First-principles data

1. Nb2MnRu3 [P63/mmc, No. 194]: r2SCAN meta-GGA energy of formation -0.1 eV/atom
2. Li4Y3PuTe8 [R-3m, No. 166]: r²SCAN+rVV10 energy of formation -1.5 eV/atom